{"formula": "Li2MgRuO4", "sg": "P2/m", "case": "neutral O vacancy (next to 3 Li, 1 Mg and 2 Ru), 32-atom cell", "xc": "DFT (r2SCAN)", "mean outward NN displacement Δr around the defect [angstrom]": 0.042, "maximum displacement of a host atom from its unrelaxed position [angstrom]": 0.254}
{"formula": "Hf₃NbC₄", "sg": "No. 65", "case": "neutral Hf-site vacancy (VHf) (site 1 of 2), 32-atom simulation cell", "xc": "DFT (r2SCAN)", "remark": "doubtful: the cell's symmetry or starting geometry may have kept it from a lower structure", "mean outward NN displacement Δr around the defect [angstrom]": 0.112, "maximum displacement of a host atom from its unrelaxed position [angstrom]": 0.113}